Ni5In (Cmmm) was studied in DFT (r2SCAN) (remark: doubtful), where its formation energy equals 0.00 eV atom⁻¹. Within hybrid DFT (HSE06), the (111) face of Zr3Sn (Pm-3m) (7.6 Å film) (remark: doubtful: it includes the strain energy of another functional's geometry) is found to have a surface energy σ of 1.53 J/m2. The (101) face of Hf4SiP (P4/mcc) (4.0 Å film) was studied in BLYP, where its average DOS within approximately ±0.2 eV of the Fermi level equals 0.823 states/eV per atom. The (11-20) face of CoWP2 (P6_3/mmc) (6.5 Å film) was studied in N12, where its vacuum work function equals 4.71 eV. Within GAM, a nanosheet of Sn2PtS6 is found to have an E_vac − E_VBM of 6.47 eV. Within hybrid DFT (HSE06), a neutral Cu vacancy in Ba4IrCuZn2 (P-6m2) (32-atom cell, from the pure elements) (remark: doubtful: it includes the strain energy of another functional's geometry) is found to have a ΔEf of 0.64 eV. The (010) surface of Au3Sn2Bi (P21/m) (8.4 Å film) was studied in MS0, where its vacuum work function equals 4.24 eV. The (11-20) face of Ti4SiC2S (P-6m2) (7.7 Å film) was studied in HSEsol, where its vacuum work function equals 3.45 eV.